DFT results

With r²SCAN, we obtain for CuBiTe2 (R-3m) an atomic volume of 27 Å³ per atom.
Calculations on cubic BSb with GGA-PBE yield a calculated energy band gap of 0.8 eV.
Calculations on Ag2BiNbO6 (R-3) (at 2 GPa) with HSE (remark: doubtful: the step to a band edge, which was taken from another method's bands, may not hold here) yield a calculated energy band gap of 1.2 eV.
Calculations on CaSrAl7Ge (P4mm) (at the lattice parameters of BaSrAl7Ge) with rSCAN (remark: doubtful) yield a DOS within ~0.2 eV of EF of 0.279 states/eV per atom.
Calculations on Si2GeO6 (C222) (+2% biaxial strain in the (001) plane) with r²SCAN yield an atomic volume of 15 Å³ per atom.
With PET-OMat-S (machine-learned potential), we obtain for ordered W0.75Mo0.25Ge0.25Si1.75 (Pm) (ε_biax = -3% in the (010) plane, all other strains zero) a strain energy of 47.63 meV per atom and a ⟨σ∥⟩ (tension positive) of -19.92 GPa.
Calculations on cubic PbTiO3 (Pm-3m) with revTPSS yield a mh* (harmonic average over directions) of 0.406 mₑ.
Calculations on GdScTe2 (R-3m) ([1-100] axis strained uniaxially by +1.6%) with GGA-PBE yield a ⟨vF⟩ of 3.013 10⁵ m/s and a maximum site-projected spin moment of 6.838 μ_B.